DFT results

β-gallium oxide, Ga vacancy complexed with a Ca substitutional on Ga, on the Ga site with 4 O neighbours at a mean 1.84 Å and the Ga site with 6 O neighbours at a mean 2.00 Å, net spin 1 μB at charge +1 and 2 μB at charge 0
functional: DFT (r2SCAN)
remark: the same atoms are lower as another defect; the spin is unsure; may be a broken-symmetry spin state; from an extrapolated curve; such values missed their lab check
Franck–Condon shift dFC in charge state +1, from the geometry of charge state 0: 0.90 eV
mean number of phonons emitted (Huang–Rhys factor) on relaxing in charge state +1 from the charge 0 geometry: 25

4H-SiC (P63mc), Mg on Si's site next to interstitial F, on the quasi-cubic site of Si, net spin 1 μB at charge 0 and 0 μB at charge -1
functional: DD-r2SCAN
remark: such values missed their lab check
Franck–Condon shift dFC in charge state 0, from the geometry of charge state -1: 0.46 eV
Franck–Condon shift dFC in charge state -1, from the geometry of charge state 0: 0.52 eV

β-silicon nitride (P63/m), Hf substitutional on Si complexed with a C substitutional on Si, net spin 1 μB at charge +1 and 0 μB at charge 0, in a metastable form at charge +1
functional: hybrid DFT (HSE06)
remark: from an extrapolated curve; such values missed their lab check
Franck–Condon shift dFC in charge state +1, from the geometry of charge state 0: 0.75 eV
mean number of phonons emitted (Huang–Rhys factor) on relaxing in charge state +1 from the charge 0 geometry: 19

monoclinic hafnium oxide (P21/c), O vacancy complexed with a Mg substitutional on Hf, on the O site with 3 Hf neighbours at a mean 2.08 Å, net spin 0 μB at charge +2 and 1 μB at charge +1
functional: HISS
remark: one charge is never the lowest (negative U); such values missed their lab check
Franck–Condon shift dFC in charge state +1, from the geometry of charge state +2: 4.42 eV

wurtzite gallium nitride (P63mc), Ga vacancy complexed with an O substitutional on N, net spin 1 μB at charge +1 and 2 μB at charge 0
functional: HISS
remark: the spin is unsure; may be a broken-symmetry spin state; such values missed their lab check
Franck–Condon shift dFC in charge state +1, from the geometry of charge state 0: 0.73 eV
mean number of phonons emitted (Huang–Rhys factor) on relaxing in charge state +1 from the charge 0 geometry: 18
effective phonon energy ħΩ in charge state +1, along the +1/0 configuration coordinate: 37 meV
Franck–Condon shift dFC in charge state 0, from the geometry of charge state +1: 0.72 eV
mean number of phonons emitted (Huang–Rhys factor) on relaxing in charge state 0 from the charge +1 geometry: 17
effective phonon energy ħΩ in charge state 0, along the +1/0 configuration coordinate: 38 meV

anatase TiO2 (I41/amd), vanadium (V, which isn't a vacancy) on Ti's site, net spin 1 μB at charge 0 and 2 μB at charge -1
functional: hybrid DFT (HSE06)
remark: such values missed their lab check
Franck–Condon shift dFC in charge state 0, from the geometry of charge state -1: 0.96 eV
mean number of phonons emitted (Huang–Rhys factor) on relaxing in charge state 0 from the charge -1 geometry: 16
effective phonon energy ħΩ in charge state 0, along the 0/-1 configuration coordinate: 52 meV
Franck–Condon shift dFC in charge state -1, from the geometry of charge state 0: 0.99 eV
mean number of phonons emitted (Huang–Rhys factor) on relaxing in charge state -1 from the charge 0 geometry: 17
effective phonon energy ħΩ in charge state -1, along the 0/-1 configuration coordinate: 52 meV

alpha-quartz silica, O vacancy complexed with a F substitutional on O, net spin 1 μB at charge +2 and 0 μB at charge +1, in a metastable form at charge +1
functional: HISS
remark: one charge is never the lowest (negative U); the pair isn't bound at some charges; such values missed their lab check
Franck–Condon shift dFC in charge state +2, from the geometry of charge state +1: 1.75 eV
mean number of phonons emitted (Huang–Rhys factor) on relaxing in charge state +2 from the charge +1 geometry: 39
effective phonon energy ħΩ in charge state +2, along the +2/+1 configuration coordinate: 40 meV
Franck–Condon shift dFC in charge state +1, from the geometry of charge state +2: 1.99 eV
mean number of phonons emitted (Huang–Rhys factor) on relaxing in charge state +1 from the charge +2 geometry: 55
effective phonon energy ħΩ in charge state +1, along the +2/+1 configuration coordinate: 32 meV

baddeleyite (zirconia), Ir substitutional on Zr, net spin 4 μB at charge +3 and 3 μB at charge +2
functional: HISS
remark: the spin is unsure; such values missed their lab check
Franck–Condon shift dFC in charge state +3, from the geometry of charge state +2: 1.28 eV
mean number of phonons emitted (Huang–Rhys factor) on relaxing in charge state +3 from the charge +2 geometry: 32
effective phonon energy ħΩ in charge state +3, along the +3/+2 configuration coordinate: 35 meV
Franck–Condon shift dFC in charge state +2, from the geometry of charge state +3: 1.36 eV
mean number of phonons emitted (Huang–Rhys factor) on relaxing in charge state +2 from the charge +3 geometry: 32
effective phonon energy ħΩ in charge state +2, along the +3/+2 configuration coordinate: 38 meV

wurtzite ZnO (P63mc), C on O's site, net spin 0 μB at charge +4 and 1 μB at charge +3
functional: DD-r2SCAN
remark: the same atoms are lower as another defect; one charge is never the lowest (negative U); an unsure charge correction; such values missed their lab check
Franck–Condon shift dFC in charge state +4, from the geometry of charge state +3: 1.27 eV
mean number of phonons emitted (Huang–Rhys factor) on relaxing in charge state +4 from the charge +3 geometry: 70
effective phonon energy ħΩ in charge state +4, along the +4/+3 configuration coordinate: 16 meV
effective phonon energy ħΩ in charge state +3, along the +4/+3 configuration coordinate: 16 meV
emission bandwidth at 0 K for hole capture by a center of charge +3: 0.39 eV

zinc-blende cadmium telluride (F-43m), Re substitutional on Cd, net spin 0 μB at charge +1 and 1 μB at charge 0, in a metastable form at charge 0
functional: DFT (r2SCAN)
remark: a lower electronic state was found; such values missed their lab check
Franck–Condon shift dFC in charge state +1, from the geometry of charge state 0: 0.21 eV
mean number of phonons emitted (Huang–Rhys factor) on relaxing in charge state +1 from the charge 0 geometry: 21
effective phonon energy ħΩ in charge state +1, along the +1/0 configuration coordinate: 9 meV
Franck–Condon shift dFC in charge state 0, from the geometry of charge state +1: 0.19 eV
mean number of phonons emitted (Huang–Rhys factor) on relaxing in charge state 0 from the charge +1 geometry: 20
effective phonon energy ħΩ in charge state 0, along the +1/0 configuration coordinate: 9 meV

ordered Hf0.5Zr0.5O2 (Pc), O vacancy complexed with a Mg substitutional on Hf, on the O site with 2 Hf + 1 Zr neighbours at a mean 2.11 Å, net spin 1 μB at charge +1 and 0 μB at charge 0
functional: DFT (r2SCAN)
remark: one charge is never the lowest (negative U); from an extrapolated curve; such values missed their lab check
Franck–Condon shift dFC in charge state +1, from the geometry of charge state 0: 0.80 eV
mean number of phonons emitted (Huang–Rhys factor) on relaxing in charge state +1 from the charge 0 geometry: 21

MgO (Fm-3m), N on O's site, net spin 2 μB at charge +1 and 1 μB at charge 0
functional: DFT (r2SCAN)
remark: from an extrapolated curve; such values missed their lab check
Franck–Condon shift dFC in charge state +1, from the geometry of charge state 0: 0.85 eV
mean number of phonons emitted (Huang–Rhys factor) on relaxing in charge state +1 from the charge 0 geometry: 13